Crystal, Symmetry, Functional, Result
Mn3TeO8, "P1, triclinic", r2SCAN+U shifted to the HSE06 gap, "RI at 589 nm (vibration direction 31° from a) 2.45; n (λ = 589 nm, E at 14° to c) 2.59; n(589 nm) at 32° from the b axis 2.75"
C19H12BrN3O2, "P-1, triclinic", r2SCAN+rVV10 shifted to the HSE06 gap, "refractive index at 589 nm nearly parallel to a* 1.67; n (λ = 589 nm, E at 26° to c) 2.13; n(589 nm) at 6° from the b axis 2.25"